{"compound": "TiVO4", "space_group": "Pmc2_1", "method": "SevenNet-0 (machine-learned potential)", "bulk modulus [GPa]": 66}
{"compound": "Mg2BiSb3O12", "space_group": "Cmm2", "method": "DFT (r2SCAN)", "bulk modulus [GPa]": 174}
{"compound": "wurtzite GaP", "space_group": "P63mc", "method": "WC", "bulk modulus [GPa]": 87, "measured": "GaP (cubic, F-43m): bulk modulus = 89 GPa"}
{"compound": "face-centered cubic ruthenium", "method": "RPBE", "bulk modulus [GPa]": 291, "measured": "Ru (hcp, P63/mmc): bulk modulus = 320.8 GPa"}
{"compound": "In3GaSb4", "space_group": "Pmm2", "method": "MACE-MPA-0 (machine-learned potential)", "bulk modulus [GPa]": 43}
{"compound": "PtAu", "space_group": "P-6m2", "method": "DFT (r2SCAN)", "bulk modulus [GPa]": 204}
{"compound": "Hf5WN6", "space_group": "P4/mmm", "method": "MACE-MPA-0 (machine-learned potential)", "bulk modulus [GPa]": 302}
{"compound": "In4GaAlP6", "space_group": "P3m1", "method": "PET-OMAD-S (machine-learned potential)", "bulk modulus [GPa]": 70}
{"compound": "β-MgPd3", "method": "DFT-PBEsol", "bulk modulus [GPa]": 152}
{"compound": "SrLa2SnO6", "space_group": "P2_1/c", "method": "SevenNet-0 (machine-learned potential)", "bulk modulus [GPa]": 83}
{"compound": "ordered Cd0.5Hg0.5Se", "space_group": "P-4m2", "method": "MACE-MPA-0 (machine-learned potential)", "bulk modulus [GPa]": 39}
{"compound": "PbGe7", "space_group": "I-42m", "method": "MACE-MPA-0 (machine-learned potential)", "bulk modulus [GPa]": 58}
{"compound": "Mg5S4Te", "space_group": "I-4m2", "method": "PET-OMat-S (machine-learned potential)", "bulk modulus [GPa]": 49}
{"compound": "Mg3SeTe2", "space_group": "P3m1", "method": "PET-OMat-S+D3(BJ) (machine-learned potential)", "bulk modulus [GPa]": 40}
{"compound": "PtCu5", "space_group": "P2/m", "method": "EAM (force field)", "bulk modulus [GPa]": 140}
{"compound": "Co4AlGe", "space_group": "P-6m2", "method": "SevenNet-l3i5 (machine-learned potential)", "bulk modulus [GPa]": 195}